Simulation summary

When a Ga atom (neighbours O at 1.84, 1.85, 1.85 and 1.89 Å; nearest metal Zn at 3.19 Å; 4.93 Å from the defect) at an O vacancy holding one H (charge 0; as H on metal; the missing O was bonded to 1 Ga and 3 Zn; nearest metals Zn at 1.8 Å, Zn at 1.9 Å, Ga at 1.9 Å, Ga at 2.9 Å and Zn at 3.0 Å) in amorphous gallium zinc oxide with an atomic Ga:Zn ratio of 1:1 is calculated with DFT-r2SCAN (remark: not checked against measurements; a learned potential made the glass; it may ionize in a larger cell; this method's Ga and In couplings were 30 to 70% too small in two measured radicals; the isotropic part lacks core polarization; this form is never the stable one in HSE06), the Ga-69 isotropic HFCC is 192 MHz, the principal hyperfine parameter Aii(⁶⁹Ga), smallest by absolute value is 188 MHz, the intermediate-magnitude ⁶⁹Ga A-tensor principal component is 189 MHz and the largest-magnitude principal value of the ⁶⁹Ga hyperfine tensor is 199 MHz.

When a Ga atom (neighbours O at 1.81, 1.82, 1.88 and 1.90 Å; nearest metal Zn at 2.78 Å; 4.67 Å from the defect) at an O vacancy holding one H (charge 0; as H on metal; the missing O was bonded to 2 Ga and 1 Zn; nearest metals Zn at 1.7 Å, Ga at 2.1 Å, Ga at 2.1 Å, Ga at 3.4 Å and Zn at 3.4 Å) in amorphous gallium zinc oxide with an atomic Ga:Zn ratio of 1:2 is calculated with LAK on r2SCAN geometries (remark: not checked against measurements; a learned potential made the glass; it may ionize in a larger cell; the isotropic part lacks core polarization; this form is never the stable one in HSE06), the Ga-69 isotropic HFCC is 38.9 MHz, the principal hyperfine parameter Aii(⁶⁹Ga), smallest by absolute value is 36.7 MHz, the intermediate-magnitude ⁶⁹Ga A-tensor principal component is 37.1 MHz and the largest-magnitude principal value of the ⁶⁹Ga hyperfine tensor is 43.1 MHz.

We ran HSE06 on r2SCAN geometries on a Ga atom (neighbours O at 1.79, 1.84 and 1.89 Å; nearest metal Zn at 2.78 Å; 1.64 Å from the defect) with the most spin in its sphere at an O vacancy holding one H (charge 0; as H on metal; the missing O was bonded to 1 In, 1 Ga and 2 Zn; nearest metals Ga at 1.6 Å, In at 2.0 Å, Zn at 2.6 Å, Zn at 2.7 Å and Zn at 2.7 Å) in non-crystalline In–Ga–Zn oxide with [In]:[Ga]:[Zn] = 5:1:6 (remark: not checked against measurements; a learned potential made the glass; it may ionize in a larger cell; this method's Ga and In couplings were 30 to 70% too small in two measured radicals; the isotropic part lacks core polarization; this form is never the stable one in HSE06) and found that its Ga-69 isotropic HFCC is 1186 MHz, its principal hyperfine parameter Aii(⁶⁹Ga), smallest by absolute value is 1129 MHz, its intermediate-magnitude ⁶⁹Ga A-tensor principal component is 1131 MHz and its largest-magnitude principal value of the ⁶⁹Ga hyperfine tensor is 1298 MHz.

We ran DFT-r2SCAN on a Ga atom (neighbours O at 1.83 and 1.86 Å; H at 1.73 Å; nearest metal Zn at 3.00 Å; 1.73 Å from the defect) with the most spin in its sphere at an O vacancy holding one H (charge 0; as H on metal; the missing O was bonded to 1 Ga and 2 Zn; nearest metals Zn at 1.6 Å, Zn at 1.8 Å, Ga at 2.2 Å, Zn at 3.3 Å and Ga at 3.3 Å) in low-density a-InGaZnO4 model with ρ = 5.53 g·cm⁻³ (remark: not checked against measurements; a learned potential made the glass; this method's Ga and In couplings were 30 to 70% too small in two measured radicals; the isotropic part lacks core polarization; this form is never the stable one in HSE06) and found that its Ga-69 isotropic HFCC is 3229 MHz, its principal hyperfine parameter Aii(⁶⁹Ga), smallest by absolute value is 3147 MHz, its intermediate-magnitude ⁶⁹Ga A-tensor principal component is 3152 MHz and its largest-magnitude principal value of the ⁶⁹Ga hyperfine tensor is 3389 MHz.